Simulation summary

At the rigid-ion Morse (force field) level, ZrSnGe4Si2O16 [Cm] (-2.4% uniaxial strain along [001]) (remark: doubtful: the cell isn't fully relaxed) shows a volume per atom of 10 Å³/atom. At the DFT-PBEsol level, GaAlN₂ [R3m] (at 1.5 GPa) shows a volume per atom of 11 Å³/atom. At the DFT-PBEsol level, Mn₂PtGa [Pmmm] (+2% uniaxial strain along [010]) shows a volume per atom of 14 Å³/atom. At the DFT-PBEsol level, InAl2P3 [P3m1] shows a volume per atom of 22 Å³/atom.